Calculated properties

Within HSE06 hybrid DFT, NaNi2In2 (P-1) is found to have a bulk modulus of 55 GPa.
Li_Pt in MgAgAs-type TiPtGe (1 in 8) was studied in r2SCAN+D3(BJ)-ATM, where its theoretical widest gap near the Fermi level equals 0.726 eV and its theoretical gap between filled and empty levels equals 0.000 eV.
tetragonal WCoNi2 (No. 139) was studied in r2SCAN meta-GGA, where its lowest optical phonon at the zone centre (negative if imaginary) equals 164.1 cm⁻¹.
Within r2SCAN+rVV10, P substituting for Te (next to 3 Bi and 3 Ge) in hexagonal Ge2Bi2Te5 (P-3m1) (1 in 20) (remark: doubtful: two programs disagree under rev-vdW-DF2) is found to have a lattice constant c of 17.35 Å.
Within r2SCAN meta-GGA, monoclinic Cs5H4Br(110) surface (No. 12) (13.0 Å film) is found to have an ionization potential of 3.09 eV.
Within HSE12s+SOC, rhombohedral FrKCl2(11-20) surface (No. 166) (11.7 Å film) is found to have an ionization potential of 6.46 eV.
Within r2SCAN+SOC, trigonal Mo2Al(10-11) surface (No. 164) (6.6 Å film) (remark: doubtful: it includes the strain energy of another functional's geometry) is found to have a surface energy of 2.54 J/m2.
A slab model of the (10-10) surface of Y4PdZn2Al (about 7 Å thick ({211} on the underlying cubic axes), with Ga for the outermost Al) was studied in HSE06 hybrid DFT, where its work function equals 3.20 eV.
Experimentally, ZnS (F-43m) has a band gap of 3.6 eV (sphalerite). Within HSE06 hybrid DFT, zincblende zinc(II) sulfide is found to have a theoretical widest gap near the Fermi level of 3.377 eV and a theoretical gap between filled and empty levels of 3.377 eV.
hexagonal YPt2Sn(10-10) surface (No. 194) (7.8 Å film) was studied in r2SCAN+rVV10+SOC, where its theoretical band gap equals 0.00 eV.
Y2PdAuAl4 (Amm2) was studied in rev-vdW-DF2, where its density of states within about 0.4 eV of the Fermi level equals 0.298 states/eV per atom.
Within HISS, orthorhombic BaHfSe3(001) surface (No. 63) (13.0 Å film) is found to have an ionization potential of 5.25 eV.
Within GGA-PBEsol, neutral La_i in tetragonal La9ScSn2 (No. 123) (24-atom cell) is found to have a density of states within about 0.4 eV of the Fermi level of 1.210 states/eV per atom.
A two-dimensional crystal of hexagonal SnZnTe2 (No. 186) (1 layer) was studied in rVV10, where its formation energy equals -0.15 eV/atom.
Within GGA-PBEsol, the (110) surface of Mn4CuAl5 (P4/mmm) (3.9 Å film) is found to have a theoretical band gap of 0.00 eV.
Neutral V_Hf in trigonal Ba3ScHf2O9 (No. 164) (30-atom cell) was studied in GGA-PBEsol, where its density of states within about 0.4 eV of the Fermi level equals 0.943 states/eV per atom.